Within GGA-PBEsol, a neutral Sc antisite on the Ca site (Sc_Ca) in intermetallic CaScPt4 (space group F-43m) (24-atom supercell, elemental reference states) is found to have a formation energy of -0.40 eV.

A substitutional Ge impurity at the Sb site (Ge_Sb) in sodium silver antimonide Na2AgSb (space group Cmcm) (Ge doping level: 25%) was studied in HSEsol, where its calculated widest gap near the Fermi level equals 0.605 eV and its calculated gap between filled and empty levels equals 0.000 eV.

Within GGA-PBE, the (11-20) surface of CoAg (space group P-6m2) (5.4 Å film) is found to have a net magnetic moment of 0.89 μB/atom.

A 2D sheet of WTeSe was studied in PET-MAD-S 1.6+D3(BJ) (machine-learned potential), where its energy of mixing from WTe2 and WSe2 as such sheets equals -19.93 meV/atom.